{"formula": "monoclinic HfO2", "sg": "P21/c", "case": "S substituting for O adjacent to H in an interstitial position, O site, CN = 3 (Hf), d_avg = 2.08 Å, M = 0 μB (q = +3), 1 μB (q = +2)", "xc": "HISS", "remark": "it has rearranged away from the named sites; one charge is never the lowest (negative U); this method missed its lab check", "transition level above valence band (+3/+2) [eV]": 2.95, "transition level below conduction band (+3/+2) [eV]": 3.62}
{"formula": "ordered Hf0.5Zr0.5O2", "sg": "Pc", "case": "N in an interstitial position, μ_tot(q = +2) = 1 μB, μ_tot(q = +1) = 0 μB, q = +1 in a metastable atomic configuration", "xc": "HISS", "remark": "this method missed its lab check", "transition level above valence band (+2/+1) [eV]": 2.12, "transition level below conduction band (+2/+1) [eV]": 4.38}
{"formula": "OH on Sb's site in free-standing monolayer antimonene (buckled honeycomb)", "xc": "rev-vdW-DF2", "remark": "such values missed their lab check", "transition level above valence band (+1/0) [eV]": -0.33, "transition level below conduction band (+1/0) [eV]": 1.55, "transition level relative to the vacuum level (+1/0) [eV]": -5.29, "transition level above valence band (0/-1) [eV]": 1.19, "transition level below conduction band (0/-1) [eV]": 0.03, "transition level relative to the vacuum level (0/-1) [eV]": -3.76}
{"formula": "ferroelectric SrBi2Ta2O9", "case": "Mg substituting for Bi", "xc": "HSE", "remark": "the host's gap is unsure; not checked against measurements", "transition level above valence band (+1/-1) [eV]": 1.09, "transition level below conduction band (+1/-1) [eV]": 2.67}
{"formula": "YAG (Y3Al5O12)", "sg": "Ia-3d", "case": "Pd substituting for Y", "xc": "r2SCAN with HSE06 band edges", "remark": "less sure for a partly filled d or f shell; the host's gap may be too narrow", "transition level above valence band (+1/0) [eV]": 1.58, "transition level below conduction band (+1/0) [eV]": 4.67, "transition level above valence band (0/-1) [eV]": 2.65, "transition level below conduction band (0/-1) [eV]": 3.60, "transition level above valence band (-1/-2) [eV]": 4.22, "transition level below conduction band (-1/-2) [eV]": 2.04}
{"formula": "ordered Ga0.875Al0.125As", "sg": "F-43m", "case": "Ti substituting for Ga, ordered alloy, 24g site, CN = 4 (As), mean bond 2.46 Å", "xc": "DD-RSH-CAM", "remark": "spin-orbit coupling matters here, and is left out; less sure for a partly filled d or f shell; this method missed its lab check", "transition level above valence band (+1/0) [eV]": 0.20, "transition level below conduction band (+1/0) [eV]": 1.50, "transition level above valence band (0/-1) [eV]": 1.24, "transition level below conduction band (0/-1) [eV]": 0.46}
{"formula": "α-Al2O3", "sg": "R-3c", "case": "Tc substituting for Al, lowest formation energy configuration for each q", "xc": "r²SCAN", "remark": "not checked against measurements", "transition level above valence band (+1/0) [eV]": 3.40, "pressure coefficient of the transition level's height above the valence band (+1/0) [meV/GPa]": 3, "pressure coefficient of the transition level's depth below the conduction band (+1/0) [meV/GPa]": 46}
{"formula": "ordered GeSe0.25S0.75", "sg": "P-1", "case": "C in an interstitial position, chemically ordered alloy", "xc": "G0W0@r2SCAN + r2SCAN+rVV10 relaxation energies", "remark": "a lower state may be missing; a charge may not be stable; not converged with the cell's size; not checked against measurements", "transition level above valence band (+2/+1) [eV]": 0.38, "transition level above valence band (+1/0) [eV]": 0.50}